First-principles data

PBEsol on HSE06 geometries gives Ga_Mg in rock-salt MgO (charge 0, spin 1/2, about Oh symmetry, nucleus: Mg with 6 O at 2.06 to 2.11 Å, 4.24 Å from the atom with the most spin, mean of 6 alike) (remark: this charge is never the stable one) a ²⁵Mg NQCC of -1.55 MHz and a site spin magnetisation (Voronoi-cell integration) of 0.010 electrons.
harmonic transition-state theory on optB88-vdW//rev-vdW-DF2 predicts that the reaction Hf(CH3O)(MeCp)2N* + H* → Hf(MeCp)2N* + CH3OH* on Hf/N-terminated HfN(100) (remark: the same calculation in rev-vdW-DF2 missed its lab check on barriers; a much lower path may exist) has a base-10 logarithm of the per-site forward rate constant in s⁻¹ at 200 °C and unit coverages of -18.1, a base-10 logarithm of the per-site forward rate constant in s⁻¹ at 300 °C and unit coverages of -12.7 and a base-10 logarithm of the per-site forward rate constant in s⁻¹ at 400 °C and unit coverages of -8.9.